Simulation summary

With PET-OMAD-S (machine-learned potential), we obtain for Ag2AsPN4 (I-4) an E_f of 0.20 eV per atom.
Calculations on caesium hexafluorobromate (CsBrF₆) (R3̄m) with RPA@r2SCAN yield an E_f of -1.41 eV per atom.
Calculations on LaCuSi₃ (I4mm) with DFT-HSE06 yield an E_f of -0.41 eV per atom.
With vdW-DF2, we obtain for Sc3Al2GaN6 (P3m1) (remark: doubtful: it includes the strain energy of another functional's geometry) an E_f of -1.61 eV per atom.
Calculations on MgSn₂P₂ (Cmc2₁) with DFT (LDA) (remark: doubtful: it includes the strain energy of another functional's geometry) yield an E_f of -0.19 eV per atom.
Calculations on BaSr₃Mg₂P₄ (Cm) with DFT (LDA) (remark: doubtful: it includes the strain energy of another functional's geometry) yield an E_f of -1.06 eV per atom.
With DFT-r2SCAN, we obtain for AuPSeS (P1) (remark: doubtful: it includes the strain energy of another functional's geometry) an E_f of -0.13 eV per atom.
With DFT-r2SCAN, we obtain for BaSrCdAs₂ (Cmc2₁) an E_f of -1.19 eV per atom.
Calculations on InZrTe (P4/nmm) with DFT (LDA) (remark: doubtful: it includes the strain energy of another functional's geometry) yield an E_f of -0.31 eV per atom.
Calculations on BeZnSe₂ (Pmn2₁) with DFT (LDA) (remark: doubtful: it includes the strain energy of another functional's geometry) yield an E_f of -0.72 eV per atom.
With vdW-DF-cx, we obtain for C₅Ge₄Si₃ (P3m1) (remark: doubtful: it includes the strain energy of another functional's geometry) an E_f of 0.60 eV per atom.
Calculations on Ag₂TiCrS₄ (P2/m) with MACE-MPA-0 (machine-learned potential) yield an E_f of -0.67 eV per atom.